First-principles data

We ran r²SCAN+rVV10 shifted to the HSE06 gap on Bi1 Ca4 N1 Se1 (space group Cmcm) and found that its long-wavelength refractive index is 2.66, its clamped-ion dielectric permittivity ε(∞) is 7.06, its refractive index at 589 nm is 3.12, its long-wavelength refractive-index anisotropy is 0.078, its optical birefringence at 589 nm is 0.223 and its direct optical absorption onset E$_{onset}$ at 1 μm⁻¹ is 1.83 eV. When Pd2 Pt1 Zn3 Zr3 (space group P$\bar{6}$2m) is calculated with r²SCAN, the unscreened intraband plasma energy is 3.47 eV, the minimum unscreened plasma energy over polarizations is 2.85 eV, the energy of the lowest-lying plasmon is 13.05 eV, the fraction of incident sunlight absorbed by an opaque specimen is 42 %, the daylight transmission at 10 nm thickness is 20 % and the hyperbolic bandwidth is 0.00 eV. We ran r²SCAN on Ge4 Ir2 Sc1 Y1 (space group Immm) and found that its CIELAB lightness L* is 73, its CIELAB red-green coordinate a* is -1, its CIE b* is -1 and its colour coordinate C* (CIELAB) is 1. When Ga3 Ge2 La3 Pd1 (space group P$\bar{6}$2m) is calculated with r²SCAN, the average interband ε₂ between 800 and 2500 nm is 27. When Fe(SeO4)F (space group C2/c) is calculated with r²SCAN+U, the K/G is 1.44, the longitudinal speed of sound is 5.32 km/s, the v$_t$ is 3.19 km/s, the average sound velocity is 3.53 km/s, the Debye temperature T$_D$ is 449 K and the κ$_{min}$ is 1.2 W/mK. We ran r²SCAN on La8RhGa2 (space group C2/m) and found that its mean Bader atomic volume of lanthanum is 29.2 Å³, its mean Bader atomic volume of rhodium is 32.4 Å³ and its mean Bader atomic volume of gallium is 33.1 Å³. When Au3 Na1 Se4 Ti1 (space group P$\bar{4}$3m) is calculated with r²SCAN+rVV10, the average volume per atom is 25 Å^3/atom. We ran r²SCAN on Ni1 Pd14 Te1 (space group Amm2) and found that its N_3d(E$_F$) of Ni in states/(eV·Ni atom) is 1.25, its N_4d(E$_F$) of Pd in states/(eV·Pd atom) is 1.16, its N_5s(E$_F$) of Te in states/(eV·Te atom) is 0.092 and its N_5p(E$_F$) of Te in states/(eV·Te atom) is 0.46.